DFT results

## lanthanum yttrium oxide (space group R3, no. 146)
SevenNet-l3i5+D3(BJ) (machine-learned potential) results
remark: doubtful: a label or description may not fit the structure that was computed
total energy with respect to the R-3 configuration with 61% unlike-atom pairs: 3.723 meV atom⁻¹